pristine ($\bar{1}$11) facet of m-ZrO$_2$, surface Zr atom (bonded to 6 O, and to F of the adsorbate; 0.9 Å below the adsorbate-free surface's top heavy atom; one of 3 alike) beside reacted SF4 (split into F3S (on O and Zr) and F (on Zr)), surface concentration Γ = 0.75 nm⁻² | HSE06 ΔSCF on r2SCAN+rVV10 geometries (remark: its lab check passed, but had no case like this; its calibration, in a metal, may not carry over; other products may be lower; less sure for a transition metal in a compound) | core-level Zr 3d5/2 binding energy (from the vacuum level of the adsorbate-free surface, calibrated to one measured line) 186.85 eV
Au_1 on Mo(100) | GGA-PBEsol | energy change on exchange with a surface atom 0.143 eV
Ti$_2$AlC [P6$_3$/mmc, No. 194], interstitial vanadium diffusion | r²SCAN (remark: not checked against measurements) | migration barrier (within the (001) plane) 0.49 eV | upper bound on the migration barrier (in all three dimensions) 5.37 eV | solution energy at the highest saddle (against bulk V) 2.42 eV
AlP (F-43m) with Be replacing 3.12% of the Al atoms (7.6×10²⁰ cm⁻³), neutral dopants arranged periodically, fixed undoped r2SCAN cell, without spin-orbit interaction | TASK on r2SCAN geometries (remark: not checked against measurements) | Fermi level below the valence band edge (undoped host with as many holes in rigid bands) 0.132 eV | density of states at the Fermi level (undoped host with as many holes in rigid bands) 8.3e+21 per eV per cm³
amorphous Ga2O3, Ga atom (bonded to 5 O at 1.82 to 2.15 Å), defect-free, quenched sample 6 | LAK on r2SCAN geometries (remark: such values missed their lab check; a learned potential made the glass) | quadrupole coupling C_Q of ⁷¹Ga -21.6 MHz
CH$_3$CH$_2$I* → C$_2$H$_5$* + I* on EtCp-precovered Ru(0001) (1.9 EtCp/nm²), cell cross-section 1.59 nm^2 | RPBE//rev-vdW-DF2 (remark: any barrier to entering the layer is left out; further bonds break past the saddle) | energy of the transition state relative to the gas-phase reactant 0.08 eV
isolated slab with 6 metal-atom layers built from bulk P21/c ZrO$_2$ in the (111) orientation, clean surfaces, 2 La substituting for Zr and 1 O vacancy per 49 Å² cell, dopants in the subsurface (second) cation layer | r2SCAN on r2SCAN+rVV10 geometries (remark: not checked against measurements) | solution energy (taking up hexagonal La2O3 and giving off monoclinic ZrO2) 0.093 eV per La | change on doping in the vacuum-level step (face near the dopants minus far face) -0.65 eV
gallium zinc oxide (amorphous, 2 Ga per 1 Zn), O atom (bonded to 1 Ga and 2 Zn; 3.13 Å from the defect) at an O vacancy (charge 0; the missing O was bonded to 2 Ga and 1 Zn; nearest metals Ga at 1.5 Å, Ga at 1.6 Å, Zn at 1.6 Å, Zn at 3.7 Å and Ga at 3.8 Å) | HSE06 on r2SCAN geometries (remark: such values missed their lab check; a learned potential made the glass; the sign means little, as η is near 1) | quadrupole coupling C_Q of ¹⁷O -5.30 MHz
CoAl [Pm-3m], Br migration by the interstitial mechanism | PBEsol + harmonic transition-state theory on rescaled r2SCAN geometries and vibrations (remark: not checked against measurements; run without spin, though r2SCAN would give the crystal moments; the small cell strains the interstitial, raising its energy; the small cell strains the saddle, raising its energy; most of the impurity would be trapped at vacancies, so a measured diffusivity would be lower) | log10 of the diffusivity in m²/s (100 °C) -13.7 | log10 of the diffusivity in m²/s (400 °C) -10.8 | log10 of the diffusivity in m²/s (800 °C) -9.4 | activation energy of diffusion (Arrhenius slope at 400 °C) 0.49 eV | log10 of the diffusion prefactor D0 in m²/s (400 °C) -7.1
uncovered (110) face of tungsten, gain peak (mostly the antisymmetric C-H stretch of CH3 bonded to Si) in the infrared difference spectrum (after less before, reacting groups only, field normal to the surface, 20 cm-1 line width) of the step SiMe3(NMe2) → SiMe3* + NMe2*, supercell cross-section 1.1 nm² | r2SCAN+rVV10 (remark: not checked against measurements; the product may have lower forms) | infrared intensity gained (per cell, as that of one line of the same height) 3.6 km/mol
β-Si$_3$N$_4$(0001) surface terminated with 6.0 NH$_2$ and 6.0 NH per nm², band of the scissor of NH2 bonded to Si (2 modes per cell) at the reacting site after the step N-H* + Si(nPr)(OMe)3 → N-Si(nPr)(OMe)2* + MeOH, supercell cross-section 1.5 nm² | rev-vdW-DF2 (remark: such values missed their lab check in r2SCAN+rVV10; the product may have lower forms) | harmonic wavenumber (intensity-weighted mean) 1481 cm-1
gaseous NbCl4(NEtMe), name: tetrachloro(ethylmethylamido)niobium | B2GP-PLYP-D3(BJ)//ωB97X-D3(BJ) (remark: not checked against measurements) | vertical ionization energy 9.69 eV | vertical electron affinity 2.04 eV | adiabatic electron affinity 2.45 eV | anion vertical detachment energy 2.69 eV
indium gallium oxide (amorphous, 1 In per 5 Ga), O atom (neighbours Ga at 1.89 Å (which has 3 O), Ga at 1.90 Å (5 O), Ga at 1.93 Å (5 O); 2.57 Å from the defect) at an O vacancy with one H 2.1 Å away (charge 0; as H on metal; the missing O was bonded to 3 Ga; the metals nearest to the vacant site are Ga at 1.7 Å, Ga at 2.2 Å, Ga at 2.4 Å, Ga at 3.2 Å and Ga at 3.4 Å) | HSE06 on r2SCAN geometries (remark: a learned potential made the glass; this form is never the stable one in HSE06) | net s spin on the atom (in its PAW sphere) 0.008 electrons | net p spin on the atom (in its PAW sphere) 0.064 electrons
(101)-oriented alpha-cristobalite SiO$_2$ with a silanol number of 4.9 OH/nm2 (all single silanols), reaction Zr-O-H* + GaMe3 → Zr-O-GaMe2* + CH4 (next cycle's ligand exchange; following O-H* + ZrCl4 → O-ZrCl3* + HCl and then O-ZrCl3* + H2O → O-ZrCl2(OH)* + HCl and then O-ZrCl2(OH)* + H2O → O-ZrCl(OH)2* + HCl and then O-ZrCl(OH)2* + H2O → O-Zr(OH)3* + HCl; the grafted Zr is bonded to one O and one OH of the surface), slab area 1.63 nm² per cell | transition-state theory on r2SCAN+rVV10 (remark: this method missed its lab check on barriers) | log10 of the rate constant of crossing the barrier in s⁻¹ (from the adsorbed state, 300 °C) 6.2 | log10 of the rate constant of crossing the barrier in s⁻¹ (from the adsorbed state, 400 °C) 7.1
C on Si's site with added H near the interface of nitrided SiO2 on 4H-SiC(11-20), depth 6.8 Å in 4H-SiC, interface 1 | HSE (remark: one site in one model; the passivant doesn't stay bonded at the defect) | net spin moment (charge state 0) 1 μB | largest Hirshfeld spin of one atom, on C (charge state 0) 0.43 μB
trimolybdenum silicide (Mo$_3$Si) [Pm$\bar{3}$n, No. 223], interstitial C (C$_{i}$) diffusion | r2SCAN+rVV10 + harmonic transition-state theory on rescaled r2SCAN geometries and vibrations (remark: not checked against measurements; most of the impurity would be trapped at vacancies, so a measured diffusivity would be lower) | log10 of the diffusivity in m²/s (100 °C) -11.7 | log10 of the diffusivity in m²/s (400 °C) -9.5 | log10 of the diffusivity in m²/s (800 °C) -8.5 | activation energy of diffusion (Arrhenius slope at 400 °C) 0.37 eV | log10 of the diffusion prefactor D0 in m²/s (400 °C) -6.7
bare bixbyite In2O3(111), reacted SiH2Cl2 (split into ClH2Si (on O) and Cl (on In)), coverage 0.56 per nm² | r2SCAN on r2SCAN+rVV10 geometries (remark: other products may be lower) | shift of the vacuum level by the adsorbate (relative to the adsorbate-free surface) -0.05 eV
Ir(111)/Si-terminated 3C-SiC(111) coincidence interface containing Mn, one impurity atom per 0.77 nm², near-coincidence match of 4:3 surface cells, in-plane rotation 30°, misfit accommodated by straining SiC 1.9% and 1.9% | r²SCAN (remark: this method missed its lab check; an idealized interface, with no sites tried inside the SiC; the conductor would break within itself first; includes a transfer of charge that parted faces wouldn't have) | Rice-Wang change in the work of separation per solute atom (negative if embrittling) (solute on the SiC fracture surface) 1.25 eV | change in the work of separation per area (solute on the SiC fracture surface) 0.26 J/m²
tantalum monophosphide (TaP) [I4$_1$md, No. 109], free-standing wire, 2.05 nm across and running along [100],, 70 atoms/cell, cell formula Ta$_{35}$P$_{35}$ | PBEsol on rescaled r2SCAN geometries (remark: this method missed its lab check on elements' work functions; partly reconstructed from the ideal cut) | work function 4.19 eV
baddeleyite-type hafnium(IV) oxide, La–Cu defect pair (La$_{Hf}$–Cu$_{i}$), ground-state structure at each charge state q | HSE (remark: not checked against measurements) | lowest principal value of the elastic dipole (positive if it expands the crystal) (charge +2, Fermi level at the valence band top) 26.3 eV | middle principal value of the elastic dipole (positive if it expands the crystal) (charge +2, Fermi level at the valence band top) 31.0 eV | highest principal value of the elastic dipole (positive if it expands the crystal) (charge +2, Fermi level at the valence band top) 32.1 eV
Ni(iPr-dad)2 adsorbed on Al/Ni-terminated NiAl(110) precovered with 7.3 CH3 per nm², 1.64 nm² cell, iPr-dad: 1,4-diisopropyl-1,4-diazabutadiene | RPBE//rev-vdW-DF2 (remark: the same calculation in rev-vdW-DF2 missed its lab check on clean surfaces) | adsorption energy (negative if bound) 0.52 eV | change in adsorption energy from the clean surface (positive if weaker) 0.07 eV
bare tetragonal SrTiO3(001), SrO-ended, ordered monolayer of the thiol C8H18S (R-SH → RS* + H*, R = octyl, H* on a surface anion), 3.3 molecules per nm², 1 per cell | rev-vdW-DF2 (remark: this kind of calculation missed its lab check; such changes were mostly too negative) | change in work function on coating (the step in the vacuum level, with no band bending) 2.40 eV
atomic N on mono-H-terminated Ge(110), coverage 0.74 per nm², reacted: NH2 (with H2 from the surface, on Ge) | rev-vdW-DF2//r2SCAN+rVV10 (remark: not checked against measurements; other products may be lower) | reactive adsorption energy from the gas (negative if exothermic) -5.15 eV
2H-MoS2 (P63/mmc) with I on 6.25% of the S sites (2.3×10²¹ cm⁻³), bulk layered crystal, periodic array of neutral dopants, at the undoped r2SCAN+rVV10 lattice, no spin-orbit coupling | LAK on r2SCAN+rVV10 geometries (remark: not checked against measurements; one dopant per cell can't show mixed charge states) | number of free electrons per dopant 1
gas-phase dissociative electron attachment e⁻ + AsCl2(NEt2) → AsCl(NEt2) + Cl⁻ | CCSD(T)//ωB97X-D3(BJ) (remark: not checked against measurements) | thermochemical threshold energy at 0 K -0.22 eV
amorphous phase of InGaZnO$_4$, reaction Zn-O + NH3 → Zn-NH2 + H-O of one molecule with one Zn-O bond, at a representative 1.97 Å Zn–O bond, attacked Zn coordinated by 5 O, leaving O by 1 Zn and 3 In at 92°, 115° and 139° to the bond | rev-vdW-DF2 on r2SCAN+rVV10 geometries (remark: not checked against measurements; a learned potential made the glass; other bonds change too; the search is unsure in glasses with a metal) | energy of the molecule beside the bond before it reacts (relative to the free gas and the empty glass) 0.12 eV
cobalt disilicide (CoSi$_2$) [Fm$\bar{3}$m, No. 225], Nb-for-Co substitution (Nb$_{Co}$), rich limits from the elemental reference phases or the onset of spontaneous vacancy formation, neglecting secondary compound phases | r²SCAN (remark: not checked against measurements) | solution energy (Co-rich, Nb from bulk Nb) 2.64 eV | solution energy (Si-rich, Nb from bulk Nb) 1.41 eV
gallium zinc oxide (amorphous, 5 Ga per 1 Zn), O atom (neighbours Ga at 1.84 Å (which has 4 O), Ga at 1.94 Å (3 O), Ga at 1.98 Å (3 O); 2.49 Å from the defect) at an O vacancy with one H 2.0 Å away (charge -1; as H on metal; the missing O was bonded to 3 Ga; the metals nearest to the vacant site are Ga at 1.2 Å, Ga at 1.5 Å, Ga at 2.9 Å, Ga at 3.3 Å and Ga at 3.5 Å) | LAK on r2SCAN geometries (remark: such values missed their lab check; a learned potential made the glass; metals trap two of the electrons; includes a lasting rearrangement of the glass) | quadrupole coupling C_Q of ¹⁷O 5.55 MHz | field-gradient asymmetry η 0.46
α-aluminum(III) oxide [R$\bar{3}$c, No. 167], N–Y defect pair (N$_{O}$–Y$_{Al}$), charge 0, spin 1/2, about C1 symmetry, nucleus: O with 4 Al at 1.86 to 1.97 Å, 2.62 Å from the atom with the most spin | HSE | net p spin on the atom (in its PAW sphere) 0.027 electrons
an O vacancy with added N near the interface of amorphous SiO2 on amorphous InGaZnO4, 3.1 Å into the amorphous InGaZnO4 from interface 2 | r²SCAN (remark: one site in one model; a metastable level in HSE06; the glass itself may hold the carrier; the passivant doesn't stay bonded at the defect; the defect moves or rebonds away from this site; includes a wider rearrangement of the stack; an unsure charge correction; its depth differs with its charge; the same calculation in HSE06 missed its lab check) | transition level above valence band of amorphous InGaZnO4 (+5/+4) 1.41 eV
trimethylgallium adsorbed on clean TaC(100), molecular adsorption, coverage 0.78 nm⁻² | r2SCAN+rVV10 (remark: this method missed its lab check) | adsorption energy (negative if bound) -1.66 eV
the aqueous cleavage of the Sc-N bond of ScCl2(H2O)-NHSc(OH)2(H2O) (a cluster model of ScN) by H2O2 (keeping its O-O bond), 3 further explicit waters, etchant at 1 mol/L, a path on which the metal first binds the new group | PBE0-D3(BJ)/SMD//B3LYP-D4 (remark: this method missed its lab check; includes the metal's uptake of water; the metal may hold too few waters; forms with a further bridge, which can be much lower, were left out) | Gibbs energy of the reactant complex relative to the separated reactants (25 °C) -71.7 kJ/mol | Gibbs energy of the first transition state relative to the separated reactants (Sc-O forms, 25 °C) -51.9 kJ/mol | Gibbs energy of the first intermediate relative to the separated reactants (with the bond whole and a new group other than water on the metal, 25 °C) -78.0 kJ/mol | Gibbs energy of the second intermediate relative to the separated reactants (with the bond whole and a new group other than water on the metal, 25 °C) -82.9 kJ/mol | Gibbs energy of the product complex relative to the separated reactants (25 °C) -155.7 kJ/mol